hexagonal Mg3Y3Pt2Al (P-62m)
functional: r²SCAN
lattice constant a: 7.483 Å
lattice constant c: 4.081 Å
density: 6.350 g/cm³
mean distance to the nearest neighbour: 2.879 Å
shortest distance between two atoms: 2.783 Å

monoclinic Pt2Ni5Ga2 (C2/m)
functional: PBEsol
volume: 12.1 Å³/atom

rhombohedral Ni3Pb2S2 (R-3m), neutral v_S, supercell size: 28 atoms, reference: pure elements
functional: r2SCAN+rVV10
formation energy: 3.13 eV

cubic Pd3In (Pm-3m), Nb_In, 1 out of 8
functional: r²SCAN
density of states within about 0.4 eV of the Fermi level: 0.588 states/eV per atom